Calculated properties

crystal; space group; system; theory; electron work function [eV]
PtBi2; Pnnm; (110) surface, 8.6 Å film; LDA; 4.46
Co2Sb3; R-3c; (10-11) face, d_slab = 10.5 Å; r2SCAN; 4.64
Nb2Ta2CN3; P-3m1; (11-20) face, d_slab = 7.7 Å; HSE06; 4.02
CSi7; C2/m; (100) face, d_slab = 7.5 Å; MS-B86bl; 4.78
RhNb; -; (101) surface slab, ~11 Å thick; r2SCAN; 4.27
InZn2Ba4; R-3m; (10-11) face, d_slab = 9.8 Å; HISS; 2.15
Ta2Hf2CN3; P-3m1; (11-20) face, d_slab = 7.7 Å; AM05; 3.56
Sn4AuPt2; -; (0001) surface slab, thickness ≈ 9 Å, indices referred to the ordered cell, Ge substituted for the outermost Sn; HSE06; 4.49
ZrAg2; I4/mmm; (100) surface, 8.8 Å film; LDA; 4.30
Sc5GeTe5; C2/m; (100) face, d_slab = 12.1 Å; PBEsol; 4.08
PtNbGe; Pnma; (001) face, d_slab = 3.7 Å; PBEsol; 4.27
InAgZr2; P4/mmm; (110) face, d_slab = 6.6 Å; PBEsol; 3.91
Bi2Mg6N; Fm-3m; (111) face, d_slab = 15.6 Å; HSE06; 3.41
Al3Cu2Ni2; R3m; (11-20) face, d_slab = 5.4 Å; r2SCAN; 4.38
Mg5Zn4; I4/mmm; (100) surface, 8.7 Å film; r2SCAN+D3(BJ)-ATM; 3.49
Pt2Mo; Immm; (110) face, d_slab = 13.5 Å; r2SCAN+SOC; 5.24